First-principles data

## Cu₂CdSnTe₂S₂ [Fmm2, no. 42]
LDA results
remark: doubtful: it includes the strain energy of another functional's geometry
alloy formation enthalpy from the I4̄2m parent compounds Cu₂CdSnTe₄ and Cu₂CdSnS₄: 45.00 meV per atom